Simulation summary

A Vac$_\text{Al}$-Ge$_\text{Al}$ pair in wurtzite aluminum nitride (#186) (charge +1, spin 3/2, about Cs symmetry, nucleus: Ge with 4 N at 1.81 to 1.89 Å, part of the defect, 3.75 Å from the atom with the most spin) was studied in r²SCAN on HSE06 geometries, where its quadrupole coupling eQVzz/h of ⁷³Ge equals 23.6 MHz and its net spin on the atom (in its Voronoi cell) equals -0.001 electrons.